Compound, Symmetry, System, Theory, Remark, Result
triclinic gadolinium vanadium oxide Gd2V2O7, P-1, "neutral gadolinium monovacancy (v_{Gd}) (site 1 of 2), 44-atom host supercell", DFT-PBEsol, not the ground state, average outward displacement of the defect's nearest neighbors 0.266 Å; largest displacement of a host atom 0.812 Å
ZnSe, R3m, "neutral Se vacancy (site 4 of 4), 32-atom cell", DFT-r2SCAN, -, average outward displacement of the defect's nearest neighbors -0.131 Å; largest displacement of a host atom 0.841 Å
Sr2Pt3InGe4, P-4m2, "neutral Sr vacancy, 30-atom cell", DFT-r2SCAN, -, average outward displacement of the defect's nearest neighbors -0.026 Å; largest displacement of a host atom 0.163 Å
tetragonal Mg-Y-Rh compound MgY4Rh5, P4/mmm, "neutral yttrium monovacancy (V_{Y}) (14-fold site), 40-atom host supercell", DFT-r2SCAN, -, average outward displacement of the defect's nearest neighbors -0.023 Å; largest displacement of a host atom 0.290 Å
tetragonal Ti-Co compound Ti2Co, I4/mcm, "neutral titanium on the cobalt site (Ti_{Co}), 24-atom host supercell", DFT-r2SCAN, -, average outward displacement of the defect's nearest neighbors 0.096 Å; largest displacement of a host atom 0.110 Å
hexagonal vanadium nickel phosphide VNiP, P-62m, "neutral vanadium monovacancy (v_{V}), 27-atom host supercell", DFT-r2SCAN, -, average outward displacement of the defect's nearest neighbors -0.014 Å; largest displacement of a host atom 0.049 Å
tetragonal calcium iridium silver carbide Ca2IrAgC, P4/mmm, "neutral iridium monovacancy (V_{Ir}), 30-atom host supercell", DFT-r2SCAN, -, average outward displacement of the defect's nearest neighbors 0.050 Å; largest displacement of a host atom 0.050 Å
InGa5Al2N8, C222, "neutral N-on-Ga antisite (site 2 of 3), 32-atom cell", DFT-r2SCAN, -, average outward displacement of the defect's nearest neighbors 0.024 Å; largest displacement of a host atom 0.331 Å
VSb2Se4, C2/m, "neutral Sb vacancy (site 1 of 2), 28-atom cell", r2SCAN+rVV10, -, average outward displacement of the defect's nearest neighbors 0.055 Å; largest displacement of a host atom 0.224 Å
hexagonal Pd-Zn compound Pd5Zn, P-62m, "neutral zinc monovacancy (V_{Zn}), 36-atom host supercell", DFT-r2SCAN, -, average outward displacement of the defect's nearest neighbors -0.012 Å; largest displacement of a host atom 0.021 Å
TaFe2Pb3O9, P-3m1, "neutral Fe vacancy, 30-atom cell", DFT-r2SCAN, -, average outward displacement of the defect's nearest neighbors 0.188 Å; largest displacement of a host atom 0.836 Å
Sc4CuC2Sb, P-6m2, "neutral Sb-on-Cu antisite, 32-atom cell", DFT-r2SCAN, -, average outward displacement of the defect's nearest neighbors 0.101 Å; largest displacement of a host atom 0.484 Å
tetragonal calcium cobalt platinum nitride Ca2CoPtN, P4/mmm, "neutral cobalt on the platinum site (Co_{Pt}), 30-atom host supercell", DFT-r2SCAN, doubtful, average outward displacement of the defect's nearest neighbors 0.050 Å; largest displacement of a host atom 0.068 Å
tetragonal Pt-Cu-Ga compound Pt2CuGa, I4/mmm, "neutral gallium on the copper site (Ga_{Cu}), 32-atom host supercell", DFT-r2SCAN, -, average outward displacement of the defect's nearest neighbors 0.009 Å; largest displacement of a host atom 0.101 Å
rhombohedral Ni-Cu-Al compound Ni2CuAl2, R3m, "neutral aluminum monovacancy (V_{Al}) (next to 6 Al, 3 Cu and 3 Ni), 35-atom host supercell", DFT-r2SCAN, -, average outward displacement of the defect's nearest neighbors -0.018 Å; largest displacement of a host atom 0.057 Å
tetragonal Nb-Pd-Bi compound Nb2Pd9Bi, P4/mmm, "neutral palladium on the niobium site (Pd_{Nb}), 24-atom host supercell", DFT-r2SCAN, -, average outward displacement of the defect's nearest neighbors 0.022 Å; largest displacement of a host atom 0.230 Å
monoclinic ordered InP0.625Sb0.375, Pm, "neutral phosphorus on the antimony site (P_{Sb}) (site 2 of 3), 32-atom host supercell", DFT-r2SCAN, -, average outward displacement of the defect's nearest neighbors -0.183 Å; largest displacement of a host atom 0.209 Å
orthorhombic potassium tantalum niobium oxide K3Ta2NbO9, Cmmm, "neutral potassium monovacancy (V_{K}) (site 1 of 2), 30-atom host supercell", DFT-r2SCAN, -, average outward displacement of the defect's nearest neighbors 0.027 Å; largest displacement of a host atom 0.031 Å
tetragonal BWO (Bi2WO6), P4_2/mnm, "neutral bismuth on the tungsten site (Bi_{W}), 36-atom host supercell", DFT-r2SCAN, -, average outward displacement of the defect's nearest neighbors 0.176 Å; largest displacement of a host atom 0.202 Å
orthorhombic scandium arsenide Sc3As2, Pnma, "neutral arsenic monovacancy (V_{As}) (8-fold site), 40-atom host supercell", DFT-r2SCAN, -, average outward displacement of the defect's nearest neighbors 0.010 Å; largest displacement of a host atom 0.117 Å
Si3Ge2Sn, I-4m2, "neutral Si vacancy (next to 2 Ge and 2 Si), 30-atom cell", DFT-r2SCAN, doubtful: a label or description may not fit the structure that was computed, average outward displacement of the defect's nearest neighbors -0.578 Å
Cd6Zn2SSe7, P3m1, "neutral Se vacancy (site 4 of 7), 48-atom cell", DFT-r2SCAN, -, average outward displacement of the defect's nearest neighbors -0.543 Å; largest displacement of a host atom 0.751 Å
Mg2MnRh3, P4/mmm, "neutral Mg vacancy, 24-atom cell", DFT-PBEsol, -, average outward displacement of the defect's nearest neighbors -0.074 Å; largest displacement of a host atom 0.173 Å
monoclinic hafnium titanium tungsten germanide HfTiWGe6, P2, "neutral hafnium monovacancy (V_{Hf}), 36-atom host supercell", DFT-r2SCAN, -, average outward displacement of the defect's nearest neighbors -0.083 Å; largest displacement of a host atom 0.140 Å